| Crystal | Space group | Case | Functional | Remark | Result |
|---|---|---|---|---|---|
| one Pt adatom at the triangular-microfaceted B step of the Rh(111) surface | - | - | r2SCAN+rVV10 | this method missed its lab check on barriers; the slab's magnetism may be an artefact | E_a for hopping on the upper terrace 0.218 eV; migration barrier along the step bottom, by hopping 0.802 eV; activation energy for hopping down over the step edge, starting at the upper edge 0.528 eV; ΔE_ES for the hopping mechanism, E_TS(descent) − E_TS(terrace) 0.356 eV; push-out barrier for step descent, from the upper edge 0.361 eV; Schwoebel barrier for exchange at the step edge (descent saddle less terrace saddle) 0.189 eV |
| second transition state in the aqueous cleavage of the Si-O bond of Si(CH2CH2CF3)(OH)2-OSiH3 (a cluster model of a low-k film or a silane's monolayer) by OH⁻ | - | 3 further explicit waters, etchant at 1 mol/L, associative path; at this point: Si-O breaks | B3LYP-D4/C-PCM | - | d(Si–O) for the bond to the leaving group 2.261 Å; magnitude of the imaginary wavenumber 168 cm⁻¹ |
| tetragonal (P42/nmc) HfO2 with N on 1.56% and H on 1.56% of the anion sites | - | no external stress, supercell composition Hf32O62NH | PBEsol | not checked against measurements | direction-averaged optical permittivity 5.27 |
| Ga-Zn-O in the amorphous phase (Ga:Zn at. ratio 1:5) | - | O atom (bonded to 1 Ga and 2 Zn; 2.86 Å from the defect) at interstitial H (charge -1; as H on metal; nearest metals Zn at 1.7 Å, Zn at 1.7 Å, Ga at 2.9 Å, Zn at 3.2 Å and Zn at 3.2 Å) | r²SCAN | such values missed their lab check; a learned potential made the glass; usually not the lowest form at this charge | ¹⁷O C_Q 4.63 MHz; asymmetry parameter η of the electric field gradient tensor 0.32 |
| orthorhombic (Pca2_1) HfO2(001) ferroelectric capacitor with Mo(110) electrodes at zero bias | - | 8 cation planes thick, bcc Mo strained to fit the film, abrupt single-domain model, polarization counted from cubic fluorite, with 1/2 O removed and 1/2 N added for each outermost cation at its top interface, polarized away from the top interface, at the interface that the polarization points away from | r2SCAN+rVV10 | not checked against measurements | number of contacts per unit area between film Hf and electrode Mo atoms 28.0 per nm²; closest Hf(film)···Mo(electrode) contact 2.92 Å; average contact length d_avg from hafnium in the film to molybdenum in the electrode 3.43 Å |
| interstitial H in amorphous InGaZnO4 of low density (4.75 g/cm³) | - | mean over samples | HISS + transition-state theory with r2SCAN prefactors | a learned potential made the glass; the activation energy is too high, to judge by measurements | log10 of the defect diffusion coefficient in cm²/s for charge state +1 at 100 °C -21.9; log10 of the defect diffusion coefficient in cm²/s for charge state +1 at 200 °C -17.6; log10 of the defect diffusion coefficient in cm²/s for charge state +1 at 300 °C -14.8; log10 of the defect diffusion coefficient in cm²/s for charge state +1 at 400 °C -12.9 |
| non-crystalline HfO2 confined between the (001) faces of two TiN electrodes | - | N on O's site (2.4 Å into the amorphous HfO2 from the electrode's outer plane; nearest its centre are N at 0.0 Å, Hf at 2.0 Å and Hf at 2.0 Å) in a stack | PBEsol on r2SCAN geometries | atoms' shifts narrowly missed their lab check; one small model of the interface; the stack has a lower, rebuilt form; includes a wider rearrangement of the stack | defect-induced Hf 4f XPS binding energy shift in the initial-state approximation for the one atom of the lower-valued of 2 types located 2.0 Å from the center of the defect -1.04 eV; initial-state Hf 4f core-electron binding energy shift (ΔCEBE) induced by the defect on one atom lying 2.0 Å from its centre, the higher in value of 2 classes at that radius -0.29 eV; initial-state shift in the 4f binding energy of one hafnium atom caused by the defect centered 2.2 Å away 0.36 eV; initial-state shift in the 2p binding energy of one titanium atom caused by the defect centered 2.4 Å away -0.07 eV; initial-state shift in the 1s binding energy of one oxygen atom caused by the defect centered 2.8 Å away 0.05 eV; initial-state shift in the 1s binding energy of one oxygen atom caused by the defect centered 2.9 Å away 0.19 eV |
| the reaction Pt(CH3)2(CO)2* → Pt(CH3)2(CO)* + CO* on Si-terminated PtSi(011) (axes b < a < c) precovered with 15.8 Si per nm² | - | 1.58 nm² cell | rev-vdW-DF2 | the surface itself rearranges; the search may have missed a lower arrangement of the layer | Pt-C separation at the saddle point for the dissociating bond 2.82 Å; magnitude of the TS imaginary frequency with the slab atoms held fixed 33 cm⁻¹; total net Bader charge of the adsorbed species in the TS geometry -0.50 e; ΔZPE‡ (forward) -0.07 eV |
| bixbyite indium oxide | - | calcium at the indium position (Ca_In), In site with 6 O ligands, mean bond length 2.18 Å, net spin moment 1 μB when the charge is 0 and 0 μB when it is -1 | HSE06 + one-dimensional multiphonon theory | the same atoms are lower as another defect; such values missed their lab check badly, and real capture can be far faster | σ_n (direct multiphonon, 300 K, q = 0) 1.2e-17 cm²; σ_n (direct multiphonon, 150 K, q = 0) 3.7e-18 cm²; σ_n (direct multiphonon, 450 K, q = 0) 2.2e-17 cm²; C_n (300 K, direct multiphonon capture, defect charge q = 0 before capture) 2.9e-10 cm³/s; apparent activation energy for thermally activated electron capture, from σ_n(T) near 300 K, capture at charge 0 0.04 eV |
| aqueous-phase reaction of HF with Si(OH)3-SiH2SiH3 (Si cluster model) that breaks the Si-Si bond | - | 3 additional explicit H₂O, etchant at 1 mol L⁻¹, associative reaction path | ωB97M-V/C-PCM//B3LYP-D4 | this method missed its lab check; the change with temperature is unreliable | common logarithm of the transition-state theory (TST) rate per bond per second in 1 molar etchant at 80 °C 0.4 |
| 4H-silicon carbide | P63mc | gallium at the silicon position next to vanadium at the silicon position, polytype: 4H, defect charge: -1, total spin: 1/2, sites: hexagonal Si and quasi-cubic Si, approx. defect point group: Cs | HSE06 | - | total spin-up minus spin-down population of the C atoms -0.08 electrons; total spin-up minus spin-down population of the Ga atoms 0.00 electrons; total spin-up minus spin-down population of the Si atoms 0.06 electrons; total spin-up minus spin-down population of the V atoms 1.02 electrons |
| o-hafnium oxide | Pca21 | nitrogen–zirconium defect pair (N_O–Zr_Hf), charge 0, spin 1/2, on the O site with 3 Hf at a mean 2.10 Å, about C1 symmetry, nucleus: Hf with 6 O at 2.04 to 2.26 Å and 1 N at 2.18 Å, 2.18 Å from the atom with the most spin | PBEsol on HSE06 geometries | the electron may be partly the host's own; the isotropic part lacks core polarization | A_iso(¹⁷⁷Hf) -17.3 MHz; ¹⁷⁷Hf anisotropic hyperfine parameter b (A∥ = a + 2b) -0.31 MHz |
| zinc blende gallium phosphide | - | magnesium–oxygen defect pair (Mg_Ga–O_P), charge -1, Cs symmetry, local vibrational mode: the 3rd highest of 3, in a phonon gap | HSE06 at r2SCAN's lattice | its lab check passed, but had no case like this | vibrational wavenumber in the harmonic approximation using a cell with 64 sites and a single k point 283 cm⁻¹ |
| PtSSe on PtS2 with the Se plane at the interface (Se-Pt-S upward), AbC AbC stacking | - | atomic planes listed from the bottom, A/B/C for anions, layers strained to share one in-plane unit cell | rev-vdW-DF2 | not checked against measurements | vacuum-aligned VBM (upper-side vacuum) -6.187 eV; conduction band edge E_c relative to the vacuum level on the upper side -5.411 eV |
| reaction TiCpCl3(g) + 15 AlH(CH3)2(g) → Al3Ti(s) + AlCp(g) + 10 Al(CH3)3(g) + AlCl3(g) + 15/2 H2(g) | - | - | rev-vdW-DF2 | this method missed its lab check, putting depositions too far uphill | reaction energy from total electronic energies -5.80 eV; reaction free energy at 200 °C with each gas at 1 bar -6.14 eV; reaction free energy at 300 °C with each gas at 1 bar -6.27 eV; reaction free energy at 400 °C with each gas at 1 bar -6.38 eV |
| hexagonal boron nitride | - | oxygen–oxygen defect pair (O_N–O_N), at the measured lattice, charge -1, spin 1/2, about C1 symmetry, nucleus: N with 3 B at 1.40 to 1.45 Å, 2.39 Å from the atom with the most spin | HSE06 | - | ¹⁴N isotropic hyperfine coupling constant 0.88 MHz; ¹⁴N anisotropic hyperfine constant b (A∥ = a + 2b) 1.34 MHz; Voronoi spin population of the atom 0.024 electrons; spin-up minus spin-down p occupation in the atom's PAW sphere 0.008 electrons |
| wurtzite GaN | P63mc | Mn on Ga's site next to a vacancy of N, charge +3, spin 2, about Cs symmetry, nucleus: N with 1 Mn at 1.91 Å and 3 Ga at 1.97 to 1.99 Å, 1.91 Å from the atom with the most spin | HSE06 | - | nitrogen-14 hyperfine interaction tensor eigenvalue closest to zero -1.14 MHz; ¹⁴N HFC principal value A_ii (second largest in magnitude) -1.53 MHz; A(¹⁴N) principal value (largest in magnitude) -6.60 MHz; core contribution to A_iso(¹⁴N) 1.27 MHz |
| Ni(dmap)2 adsorbed on Al/Ni-terminated NiAl(110) precovered with 11.0 H per nm² | - | 1.64 nm² cell, dmap: 1-dimethylamino-2-propoxide | RPBE//rev-vdW-DF2 | the same calculation in rev-vdW-DF2 missed its lab check on clean surfaces | adsorption energy E_ads (negative = bound) -0.06 eV; adsorption energy relative to that on the clean surface (positive = destabilized) 0.23 eV |
| In-Zn-O in the amorphous phase (In:Zn at. ratio 1:1) | - | In atom (bonded to 5 O; 2.51 Å from the defect) at an O vacancy with one H 4.2 Å away (charge +1; as H on metal; the missing O was bonded to 3 In and 1 Zn; the metals nearest to the vacant site are In at 2.0 Å, In at 2.3 Å, In at 2.5 Å, Zn at 2.6 Å and Zn at 2.6 Å) | r²SCAN | not checked against measurements; a learned potential made the glass; without the cell's charged background, about 0.2 eV higher per unit of positive charge; with the core hole its sign may differ | initial-state indium 1s core-electron binding energy minus its mean value in the film without defects 0.34 eV; initial-state In 1s core-level binding energy shift relative to the same atom in the defect-free structure 0.14 eV |
| the reaction Ni(tmeda)Cl2* → Ni(tmeda)Cl* + Cl* on Ni/Si-terminated NiSi(010) (axes b < a < c) | - | tmeda: tetramethylethylenediamine | r2SCAN+rVV10//rev-vdW-DF2 | the same calculation in rev-vdW-DF2 missed its lab check; may be bound too weakly, as this method favours another spin; the barrier may be too low, as DFT didn't follow the whole path; it probably has a faster way to split | E_a from the adsorbed reactant 0.06 eV; E_TS − E(gas-phase reactant) -2.52 eV |
| fluorinated wurtzite ZnO(0001) (5.6 bridging F nm⁻²) | - | etch step *ZnF + HF(g) → *ZnF-F + H (on 1 O), where F is shared with Zn and Zn (HF splitting its H-F bond), before the step the site Zn has bonds of 1.93, 1.93 and 1.94 (to O) and 2.07 Å (to F), 1.08 nm² slab cell | r2SCAN+rVV10 | the polar slab has an unscreened field; charges from the smooth valence density | total Bader charge of the gas-derived atoms at the transition state -0.11 e; summed Bader partial charge of the atoms supplied by the gas (after reaction, before product desorption) -0.17 e |
| wurtzite GaN co-doped with Sr (12.5% of cation sites) and Sn (12.5% of cation sites) | - | unstressed, one Ga36Sr6Sn6N48 SQS, +P to −P along the lowest unconstrained path located, 48 f.u. switched | PBEsol | not checked against measurements | polarization switching barrier 73.1 meV per formula unit |
| bilayer of GaSe-type GaInS2 (S-In-Ga-S from the bottom) on HfSe2 with its upper layer shifted 5/6 of the cell's long diagonal from AbC CaaC stacking | - | letters read from the bottom, capitals for anions, all layers strained to one lattice, AbC AbbA stacking at 1/3 | r2SCAN+rVV10 | not checked against measurements | energy relative to AbC AbbA stacking 47.72 meV per unit cell; interlayer gap Δz between the interfacial atomic planes 3.469 Å; electrostatic potential of the top vacuum region relative to the bottom one 399.1 mV |
| the transition state of the gas-phase protolysis WO2(CH3O)Cl + CH3OH → WO2(CH3O)2 + HCl | - | singlet path | ωB97X-D3(BJ) | - | interatomic distance R(H-Cl) of the incipient bond 1.46 Å; Mayer bond order (MBO) of the H–Cl bond being formed 0.64 |